Task: estimate the PBEsol result for the band of the antisymmetric N-C stretch of CH3 bonded to N (mixed with the rock of CH3 bonded to N; one mode per cell) at the reacting site after the step SiMe3(NMe2) → SiMe3* + NMe2* on bare hexagonal La2O3(0001) (1.2 nm² cell) (remark: the product may have lower forms).
Answer: mean internuclear distance r of the bonds taking part in the stretch 1.447 Å

Q: What does r2SCAN+rVV10 give for the band of the Ir-H stretch of IrH bonded to 9 Ir and Si (one mode per cell) at the reacting site before the step SiH2Cl* → SiH2* + Cl* (earlier: SiH2Cl2 dissociates at its bond to Cl) on adsorbate-free Ir(111) (1.0 nm² supercell) (remark: one H had left the Si atom beforehand, which the equation doesn't show)?
A: The mean internuclear distance r of the bonds taking part in the stretch is 1.599 Å and the longitudinal Cartesian force constant between the bonded atoms is 15.2 eV/Å².

Task: estimate the PBEsol result for the band of the Si-O stretch of O bonded to Hf and Si (mixed with the Hf-O stretch of O bonded to Hf and Si; one mode per cell) at the reacting site after the step O-Hf(C5H5)2Cl* + H2O → O-Hf(C5H5)2(OH)* + HCl (earlier: HfCp2Cl2 binds at O-H and loses Cl as HCl) on α-cristobalite SiO2(101) with 4.9 single silanols per nm² (1.6 nm² cell) (remark: another conformer than in r2SCAN+rVV10; the product may have lower forms).
Answer: mean internuclear distance r of the bonds taking part in the stretch 1.600 Å

Task: estimate the r2SCAN+rVV10 result for the band of the Si-H stretch of SiH bonded to three Si (the higher in wavenumber of 2 such; one mode per cell) at the reacting site after the step Si-H* + Hf(MeCp)2Me(OMe) → Si-Hf(MeCp)2(OMe)* + CH4 on Si(100)-(2×1) with the dangling bond of each dimer atom saturated by H (1.2 nm² supercell) (remark: the product may have lower forms).
Answer: mean internuclear distance r of the bonds taking part in the stretch 1.485 Å and longitudinal Cartesian force constant between the bonded atoms 16.5 eV/Å²

Task: estimate the rev-vdW-DF2 result for the band of the symmetric C-H stretch of CH3 bonded to C (mixed with the antisymmetric C-H stretch of CH2 bonded to two C; one mode per cell) at the reacting site after the step O-H* + Ru(EtCp)2 → O-Ru(EtCp)* + EtCpH on hydroxylated α-Al2O3(0001), with 15.3 bridging OH per nm² (1.4 nm² cell) (remark: the product may have lower forms).
Answer: mean internuclear distance r of the bonds taking part in the stretch 1.103 Å

Task: estimate the PBEsol result for the band of the C-C stretch of CH3 bonded to C (mixed with the rock of CH3 bonded to C; antisymmetric N-C stretch of CH2 bonded to C and N; the higher in wavenumber of 2 such; one mode per cell) at the reacting site before the step O-SiH2(NEt2)* + H2O → O-SiH2(OH)* + HNEt2 (earlier: SiH2(NEt2)2 binds at O-H and loses NEt2 as HNEt2) on a-InGaZnO4 with 6.9 surface OH sites per nm² (1.2 nm² supercell) (remark: one small patch, and a learned potential made the glass).
Answer: mean internuclear distance r of the bonds taking part in the stretch 1.519 Å

Task: estimate the r2SCAN+rVV10 result for the band of the symmetric Hf-O stretch of OH bonded to two Hf (mixed with the Hf-O stretch of OH bonded to Hf; one mode per cell) on a-HfO2 with 6.7 surface OH sites per nm² (1.2 nm² supercell) (remark: one small patch, and a learned potential made the glass).
Answer: mean internuclear distance r of the bonds taking part in the stretch 2.116 Å and longitudinal Cartesian force constant between the bonded atoms 7.9 eV/Å²

Q: What does r2SCAN+rVV10 give for the band of the antisymmetric Hf-N stretch of N bonded to two C and Hf (mixed with the rock of CH3 bonded to N; one mode per cell) at the reacting site after the step N-H* + Hf(NMe2)4 → N-Hf(NMe2)3* + HNMe2 on (0001) face of beta-Si3N4 carrying 6.0 NH2 sites and 6.0 NH sites per nm² (1.5 nm² supercell) (remark: the product may have lower forms)?
A: The mean internuclear distance r of the bonds taking part in the stretch is 2.070 Å and the longitudinal Cartesian force constant between the bonded atoms is 14.4 eV/Å².